DFT results

Mo(CH2CHCH2)(CO)(ads) → Mo(CO)(ads) + CH2CHCH2(ads) on Mo(111) / rev-vdW-DF2 (remark: this method missed its lab check; the saddle has no imaginary mode on a rigid slab; DFT didn't follow the whole path) / reaction barrier measured from the adsorbed reactant 0.67 eV
ligand-dissociation step Ru(cyclo[CCHCHCHCH])* ⟶ Ru* + cyclo[CCHCHCHCH]* at the Ru(10-11) surface / rev-vdW-DF2 (remark: this method missed its lab check) / reaction barrier measured from the adsorbed reactant 0.66 eV
the reaction Rh(C2H4)2(Cp)* → Rh(cyclo[CCHCHCHCH])(C2H4)2* + H* on Rh(211) / r²SCAN+rVV10//rev-vdW-DF2 (remark: the same calculation in rev-vdW-DF2 missed its lab check; the barrier may be far too high, as the path may not begin at the reactant's lowest pose; only an estimate, as no saddle converged; the slab's lower magnetic state isn't used) / reaction barrier measured from the adsorbed reactant 0.46 eV / ETS − E(gas-phase reactant) -3.04 eV
the reaction Cu(cod)* → Cu(cyclo[CCH2CH2CHCHCH2CH2CH])* + H* on Al-terminated θ-CuAl2(001), cod: 1,5-cyclooctadiene / RPBE//rev-vdW-DF2 / reaction barrier measured from the adsorbed reactant 1.21 eV
elementary step Al(CH3)Br2* → AlBr2* + CH3* on Al3Sc(111) with mixed Al/Sc termination / r²SCAN+rVV10//rev-vdW-DF2 (remark: the same calculation in rev-vdW-DF2 missed its lab check) / reaction barrier measured from the adsorbed reactant 0.85 eV / ETS − E(gas-phase reactant) -1.12 eV
reaction IrO(Cp)* → Ir(Cp)* + O* on Ir(111) / optB88-vdW//rev-vdW-DF2 (remark: the same calculation in rev-vdW-DF2 missed its lab check; the barrier may be far too high, as the path may not begin at the reactant's lowest pose) / reaction barrier measured from the adsorbed reactant 0.51 eV
H-transfer step from adsorbed HCOOH to the Co(0001) surface, HCOOH* → HCOO* + H* / RPBE//rev-vdW-DF2 / reaction barrier measured from the adsorbed reactant 0.47 eV / ETS − E(gas-phase reactant) 0.43 eV
the reaction CH2N* → HCN* + H* on Si-terminated C49-TiSi2(021) (axes a < c < b) / RPBE//rev-vdW-DF2 / reaction barrier measured from the adsorbed reactant 0.91 eV
Al(N(CH3)2)Cl2* → AlCl2* + N(CH3)2* on NiAl(110) (mixed Al/Ni termination) / RPBE//rev-vdW-DF2 / reaction barrier measured from the adsorbed reactant 0.88 eV / ETS − E(gas-phase reactant) -0.04 eV
reaction MoCp2* → Mo(cyclo[CCHCHCHCH])(Cp)* + H* on Si-terminated Mo3Si(110) / rev-vdW-DF2 (remark: this method missed its lab check) / reaction barrier measured from the adsorbed reactant 0.41 eV
elementary step CH3OH* → CH3* + OH* over the Si termination of hexagonal MoSi2(10-11) / optB88-vdW//rev-vdW-DF2 (remark: the same calculation in rev-vdW-DF2 missed its lab check; a structure isn't fully relaxed) / reaction barrier measured from the adsorbed reactant 0.84 eV / ETS − E(gas-phase reactant) 0.21 eV
the reaction SiF4* → SiF3* + F* on Si-terminated IrSi(011) (axes b < a < c) / optB88-vdW//rev-vdW-DF2 (remark: the same calculation in rev-vdW-DF2 missed its lab check) / reaction barrier measured from the adsorbed reactant 0.65 eV / ETS − E(gas-phase reactant) 0.33 eV
Ti(CH3)F3* → TiF3* + CH3* reaction on aluminum-terminated γ-TiAl(110) / rev-vdW-DF2 (remark: this method missed its lab check) / reaction barrier measured from the adsorbed reactant 0.98 eV
dissociation of adsorbed SiH2Cl2 into adsorbed SiHCl2 and an adsorbed H atom on Ni-terminated δ-Ni2Si(100) (axes b < a < c) / optB88-vdW//rev-vdW-DF2 (remark: the same calculation in rev-vdW-DF2 missed its lab check; it probably has a faster way to split) / reaction barrier measured from the adsorbed reactant 0.08 eV / ETS − E(gas-phase reactant) -1.64 eV